Q: What does r2SCAN+rVV10 give for Na3Cu4Se4 [P2/m, No. 10]?
A: The width of the transparency window above the lowest plasmon is 0.00 eV, the energy width of the hyperbolic regime is 1.19 eV, the C* is 2, the L* value is 52, the CIELAB red–green component is 0.00 and the color coordinate b* is -2.

Task: estimate the DFT-r2SCAN result for Ti2Rh [I4/mmm].
Answer: maximum zone-center phonon frequency without the nonanalytic correction 353 1/cm, lowest optical phonon frequency 174 1/cm and RMS phonon frequency 203 1/cm